First-principles data

AlB4N5 [R3m] / DFT (PBEsol) / formation energy from the elements: -1.16 eV/atom
hexagonal HgAuNa [No. 187] / r2SCAN meta-GGA / formation energy from the elements: -0.28 eV/atom
CuIn2Al3O8 [Cm] / DFT (PBE) / formation energy from the elements: -2.09 eV/atom
rhombohedral ZrSc2SrO6 [No. 155] / MACE-MPA-0 (machine-learned potential) / formation energy from the elements: -3.34 eV/atom
trigonal ordered In0.25Ga0.75Se0.5S0.5 [No. 156] / r2SCAN+D4 / formation energy from the elements: -0.72 eV/atom
tetragonal GeSb2Te4 [No. 119] / RPBE (remark: doubtful: it includes the strain energy of another functional's geometry) / formation energy from the elements: 0.05 eV/atom [lab value: GeSb2Te4 (phase not stated): formation enthalpy -92 kJ/mol]
tetragonal SnPbCs2I6 [No. 123] / r2SCAN meta-GGA (remark: doubtful: it includes the strain energy of another functional's geometry) / formation energy from the elements: -1.25 eV/atom
hexagonal GaS [No. 187] / PET-OMAD-S (machine-learned potential) (remark: doubtful: it includes the strain energy of another functional's geometry) / formation energy from the elements: -0.66 eV/atom [lab value: GaS (P63/mmc): formation enthalpy -209.2 kJ/mol, or -1.0841 eV/atom (298 K)]
Ge5HfN8 [Pm] / rev-vdW-DF2 (remark: doubtful: it includes the strain energy of another functional's geometry) / formation energy from the elements: -0.29 eV/atom
monoclinic Ga2In4As3Sb3 [No. 5] / DFT (PBEsol) / formation energy from the elements: -0.15 eV/atom
monoclinic ordered Zr0.25Ti0.75Si0.75Ge0.25 [No. 6] / DFT (PBE) (remark: doubtful: it includes the strain energy of another functional's geometry) / formation energy from the elements: -0.73 eV/atom
tetragonal RuO2 [No. 141] / DFT (PBEsol) / formation energy from the elements: -0.94 eV/atom [lab value: RuO2 (P42/mnm): formation enthalpy -1.05 eV/atom (298 K)]
orthorhombic Ti2ZrPb3O9 [No. 25] / DFT (PBEsol) / formation energy from the elements: -2.46 eV/atom
W2CSi [P-6m2] / revPBE / formation energy from the elements: 0.00 eV/atom
monoclinic BiAu2SbS4 [No. 9] / r2SCAN+rVV10 (remark: doubtful: it includes the strain energy of another functional's geometry) / formation energy from the elements: -0.18 eV/atom
orthorhombic VNbN2 [No. 25] / AM05 (remark: doubtful: it includes the strain energy of another functional's geometry) / formation energy from the elements: -1.21 eV/atom